## 3C-SiC, molybdenum at the carbon position
r2SCAN with HSE06 band edges results
remark: such peaks were too low in GaN
emission peak energy for radiative hole capture in charge state +1: 1.01 eV

## Ge(SiCl$_{3}$)Cl$_{2}$ + Cl⁺ + 2e⁻ channel in the electron ionization of gas-phase Ge(SiCl$_{3}$)Cl$_{3}$
ωB97M-V//ωB97X-D3(BJ) results
remark: not checked against measurements
thermochemical threshold at 0 K: 16.81 eV